First-principles data

| formula | space group | theory | calculated energy gap [eV] |
|---|---|---|---|
| Pb<sub>3</sub>SnSb<sub>2</sub>Te<sub>4</sub> | No. 166 | r2SCAN+rVV10 | 0.14 |
| Ti<sub>2</sub>CO | No. 12 | DFT (r2SCAN) | 0.00 |
| CrTcI<sub>7</sub> | No. 84 | r2SCAN+rVV10 | 0.20 |
| monoclinic rubidium tantalate | - | DFT (r2SCAN) | 4.12 |